| compound | space group | method | result |
|---|---|---|---|
| LaNi₂Si₂ | I4/mmm | r²SCAN | unscreened plasma energy of the conduction electrons 4.70 eV; minimum unscreened plasma energy over polarizations 4.38 eV; lowest plasmon frequency 15.31 eV; solar absorptance of an opaque sample 46 %; T_vis of a 10 nm film 37 %; hyperbolic bandwidth 0.00 eV |
| Pd₈InGa₂ | C2/m | r²SCAN | enthalpy of formation -0.51 eV/atom |
| Sr₂NiZn | R3m | r2SCAN+rVV10 | avg. Bader vol. (Sr) 34.7 Å³; avg. Bader vol. (Ni) 28.1 Å³; avg. Bader vol. (Zn) 25.4 Å³ |
| Zr₈FeRh₃ | C222 | r²SCAN | (ρλ)_max (worst transport axis) 18.5 ×10⁻¹⁶ Ω m²; spin polarisation of the current 20 % |
| C₁₄H₁₆N₂O₆Zn | P2₁/c | r2SCAN+rVV10 | distance between the nearest hydrogen and oxygen atoms 0.98 angstrom; distance between the nearest hydrogen and carbon atoms 1.08 angstrom; distance between the nearest carbon and oxygen atoms 1.26 angstrom; distance between the nearest nitrogen and carbon atoms 1.33 angstrom; nearest-neighbour spacing d(C–C) 1.38 angstrom; distance between the nearest zinc and oxygen atoms 2.10 angstrom |
| Ca₅Pt₄ | C2/m | r²SCAN | C46 2.5 GPa |
| ScNb₄C₄ | I4/m | r²SCAN | average interband ε₂ between 800 and 2500 nm 37 |
| Rb₃Sr₃IrO₈ | R3̄m | r²SCAN | Rb 4p orbital occupancy per atom 5.9; occupied Rb 4p band centre relative to E_F -10.19 eV; Ir 5d orbital occupancy per atom 5.9; occupied Ir 5d band centre relative to E_F -5.36 eV; O 2p orbital occupancy per atom 5.1; occupied O 2p band centre relative to E_F -1.93 eV |